Computed values

| crystal | symmetry | case | functional | remark | volume [Å³/atom] |
|---|---|---|---|---|---|
| TiNiPt<sub>2</sub>AlGa | Pmm2 | Pmm2 order with 0% unlike pairs | DFT (r2SCAN) | - | 14.2 |
| PtCoGeSi | P4mm | - | hybrid DFT (HSE06) | doubtful: a missing or small moment may come from starting with too little spin, or none | 13.4 |
| PbGe3 | P-4m2 | - | MS2 | - | 26.7 |
| zirconium gold mercury carbide Zr<sub>4</sub>AuHgC<sub>2</sub> | P-6m2 | - | DFT (r2SCAN) | doubtful | 17.5 |
| Pu-Rh-In compound PuRhIn | P-62m | - | hybrid DFT (HSE06) | not the ground state | 21.9 |
| C<sub>6</sub>H<sub>5</sub>FN<sub>2</sub> | P-1 | - | r²SCAN+D3(BJ) | - | 10.0 |
| Ba5Mg6 | P-6m2 | - | DFT (r2SCAN) | - | 40.5 |
| Sb<sub>2</sub>Ga<sub>2</sub>P<sub>3</sub>As | P3m1 | - | PET-OMAD-S (machine-learned potential) | - | 25.5 |
| V-Ag compound VAg<sub>3</sub> | P6<sub>3</sub>/mmc | - | DFT (r2SCAN) | - | 17.2 |
| Pt-Cd-In compound Pt<sub>10</sub>CdIn | Cmmm | +1.6% biaxial strain in the (001) plane | DFT-PBEsol | - | 15.7 |
| TaCu2 | Fd-3m | +1.6% biaxial strain in the (110) plane | MACE-MPA-0 (machine-learned potential) | - | 13.9 |
| Mg-La-Al compound Mg<sub>4</sub>LaAl<sub>3</sub> | P4/mmm | - | r²SCAN+SOC | - | 24.1 |
| VWMoMn | F-43m | - | MACE-MPA-0 (machine-learned potential) | - | 14.2 |
| SbBSe | R-3m | +1.5% biaxial strain in the (0001) plane | r²SCAN+rVV10 | - | 19.5 |
| silver strontium tin selenide Ag<sub>2</sub>SrSnSe<sub>4</sub> | I-42m | - | rMS-RPBEl | - | 28.0 |
| titanium niobium oxide TiNbO<sub>4</sub> | I-4m2 | - | DFT-PBEsol | - | 12.1 |